crystal & symmetry & system & functional & remark & result \\
\hline
CaB2S4 & Cc & B(S)^{×} defect (site 2 of 4), 42 atoms per supercell & HSE06 & - & mean radial displacement of the defect's first coordination shell (positive outward) -0.116 Å; maximum atomic displacement in the host lattice 1.184 Å \\
Y2TiPt3Al4 & P-4m2 & neutral Al vacancy (site 3 of 3), 30-atom cell & r2SCAN & - & mean radial displacement of the defect's first coordination shell (positive outward) -0.218 Å; maximum atomic displacement in the host lattice 0.556 Å \\
CaPd2GaGe & P4/nmm & Ge(Pd)^{×} defect (4-fold site), 30 atoms per supercell & r2SCAN & - & mean radial displacement of the defect's first coordination shell (positive outward) 0.065 Å; maximum atomic displacement in the host lattice 0.066 Å \\
PdAg8 & I4/mmm & Va(Ag)^{×} defect (next to 10 Ag and 2 Pd), 27 atoms per supercell & r2SCAN & - & mean radial displacement of the defect's first coordination shell (positive outward) -0.035 Å; maximum atomic displacement in the host lattice 0.092 Å \\
Ti3Mo2Co & P4/mmm & neutral Ti vacancy (14-fold site), 24-atom cell & r2SCAN & - & mean radial displacement of the defect's first coordination shell (positive outward) -0.035 Å; maximum atomic displacement in the host lattice 0.196 Å \\
Ba2CaCu2ZnO6 & P4/mmm & Va(O)^{×} defect (5-fold site), 48 atoms per supercell & r2SCAN & - & mean radial displacement of the defect's first coordination shell (positive outward) -0.013 Å; maximum atomic displacement in the host lattice 0.083 Å \\
SrMg2Rh2 & P4/mbm & Va(Sr)^{×} defect, 30 atoms per supercell & r2SCAN & - & mean radial displacement of the defect's first coordination shell (positive outward) -0.118 Å; maximum atomic displacement in the host lattice 0.757 Å \\
ordered Mg0.5Cd0.25Zn0.25O & Cm & Va(O)^{×} defect (next to 2 Cd, 1 Mg and 1 Zn), 32 atoms per supercell & r2SCAN & - & mean radial displacement of the defect's first coordination shell (positive outward) -0.116 Å; maximum atomic displacement in the host lattice 0.346 Å \\
Zr4AgZn & P4/mmm & Zn(Zr)^{×} defect (13-fold site), 24 atoms per supercell & r2SCAN & - & mean radial displacement of the defect's first coordination shell (positive outward) -0.095 Å; maximum atomic displacement in the host lattice 0.324 Å \\
TiSn3S6Se2 & C2 & Sn(Se)^{×} defect, 24 atoms per supercell & r2SCAN & - & mean radial displacement of the defect's first coordination shell (positive outward) 0.165 Å; maximum atomic displacement in the host lattice 0.491 Å \\
ordered PtNiGe1.25Si0.75 & Cm & Pt(Ge)^{×} defect (site 1 of 4), 32 atoms per supercell & r2SCAN & - & mean radial displacement of the defect's first coordination shell (positive outward) 0.128 Å; maximum atomic displacement in the host lattice 0.423 Å \\
La3Pt2NiZn3 & P-62m & neutral Pt-on-Zn antisite, 27-atom cell & r2SCAN & - & mean radial displacement of the defect's first coordination shell (positive outward) 0.093 Å; maximum atomic displacement in the host lattice 0.144 Å \\
Ti7CuAl6 & P2/m & Va(Al)^{×} defect (site 3 of 3), 28 atoms per supercell & r2SCAN & - & mean radial displacement of the defect's first coordination shell (positive outward) -0.004 Å; maximum atomic displacement in the host lattice 0.167 Å \\
MoPt7 & I4/mmm & neutral Mo vacancy, 40-atom cell & r2SCAN & - & mean radial displacement of the defect's first coordination shell (positive outward) -0.015 Å; maximum atomic displacement in the host lattice 0.029 Å \\
WSTe & - & Te(W)^{×} defect (12-fold site) in a sheet, 36 atoms per supercell & HSE06 & doubtful: the result may have an error that comes from the set-up or the analysis & mean radial displacement of the defect's first coordination shell (positive outward) 0.228 Å \\
Mn2FeGaC & P4/mmm & neutral Fe vacancy, 30-atom cell & r2SCAN & - & mean radial displacement of the defect's first coordination shell (positive outward) -0.148 Å; maximum atomic displacement in the host lattice 0.148 Å \\
La2Rh4AlGe3 & P-4m2 & Va(Rh)^{×} defect (site 3 of 3), 30 atoms per supercell & r2SCAN & - & mean radial displacement of the defect's first coordination shell (positive outward) -0.076 Å; maximum atomic displacement in the host lattice 0.164 Å \\
La2RuIrP2O2 & P-4m2 & Ru(Ir)^{×} defect, 32 atoms per supercell & r2SCAN & - & mean radial displacement of the defect's first coordination shell (positive outward) -0.033 Å; maximum atomic displacement in the host lattice 0.033 Å \\
InGa3AlN5 & Imm2 & neutral In vacancy, 50-atom cell & r2SCAN & - & mean radial displacement of the defect's first coordination shell (positive outward) 0.089 Å; maximum atomic displacement in the host lattice 0.151 Å \\
ordered In0.75Ga0.25P0.375As0.625 & P1 & Va(P)^{×} defect (next to 2 Ga and 2 In), 32 atoms per supercell & r2SCAN & - & mean radial displacement of the defect's first coordination shell (positive outward) -0.140 Å; maximum atomic displacement in the host lattice 0.696 Å \\
AmCl3 & P63/m & Va(Cl)^{×} defect, 24 atoms per supercell & PBEsol & - & mean radial displacement of the defect's first coordination shell (positive outward) -0.044 Å; maximum atomic displacement in the host lattice 0.374 Å \\
zinc-blende InAs & F-43m & neutral In vacancy, 32-atom cell & r2SCAN & - & mean radial displacement of the defect's first coordination shell (positive outward) -0.217 Å; maximum atomic displacement in the host lattice 0.217 Å \\
MgMnO2 & P21/m & Mn(Mg)^{×} defect (site 2 of 2), 32 atoms per supercell & r2SCAN & - & mean radial displacement of the defect's first coordination shell (positive outward) 0.058 Å; maximum atomic displacement in the host lattice 0.076 Å \\
Co5Ni & P-62m & Va(Ni)^{×} defect, 36 atoms per supercell & PBEsol & - & mean radial displacement of the defect's first coordination shell (positive outward) -0.023 Å; maximum atomic displacement in the host lattice 0.037 Å \\
YSc2Zn & P4mm & neutral Zn-on-Sc antisite (13-fold site), 32-atom cell & r2SCAN & - & mean radial displacement of the defect's first coordination shell (positive outward) -0.028 Å; maximum atomic displacement in the host lattice 0.184 Å \\
Pt3Pd3GeSi2 & P3 & Va(Pd)^{×} defect, 27 atoms per supercell & r2SCAN & - & mean radial displacement of the defect's first coordination shell (positive outward) -0.019 Å; maximum atomic displacement in the host lattice 0.124 Å \\
Sc3Rh4Ga & R-3m & Ga(Sc)^{×} defect (14-fold site), 32 atoms per supercell & r2SCAN & - & mean radial displacement of the defect's first coordination shell (positive outward) -0.040 Å; maximum atomic displacement in the host lattice 0.169 Å \\
FeSeS & P21/c & neutral Se-on-S antisite, 24-atom cell & HSE06 & - & mean radial displacement of the defect's first coordination shell (positive outward) 0.053 Å; maximum atomic displacement in the host lattice 0.074 Å \\
InPO4 & I-4 & Va(P)^{×} defect, 30 atoms per supercell & r2SCAN & - & mean radial displacement of the defect's first coordination shell (positive outward) -0.225 Å; maximum atomic displacement in the host lattice 1.043 Å \\
MgSc2Ge2 & P4/mbm & Va(Ge)^{×} defect, 30 atoms per supercell & r2SCAN & - & mean radial displacement of the defect's first coordination shell (positive outward) 0.016 Å; maximum atomic displacement in the host lattice 0.168 Å \\
ordered Mg0.2Cd0.8S0.6Te0.4 & I-4m2 & Va(Te)^{×} defect, 30 atoms per supercell & r2SCAN & - & mean radial displacement of the defect's first coordination shell (positive outward) -0.182 Å; maximum atomic displacement in the host lattice 0.790 Å \\
YRh2Bi2 & Pmmn & Va(Bi)^{×} defect (10-fold site), 30 atoms per supercell & r2SCAN & - & mean radial displacement of the defect's first coordination shell (positive outward) -0.045 Å; maximum atomic displacement in the host lattice 0.295 Å \\